Computed values

Task: estimate the r2SCAN+rVV10 result for AlMeCl2 adsorbed on bare Ge(100), with buckled dimers (p(2×2)) (undissociated, 0.78 molecules/nm²).
Answer: shortest Cl_ads–Ge_surf bond distance 2.54 Å, shortest Al_ads–Ge_surf bond distance 2.48 Å, largest Δd(Al-Cl) on adsorption 0.199 Å, largest Δd(Al-C) on adsorption 0.013 Å and largest Δd(C-H) on adsorption 0.002 Å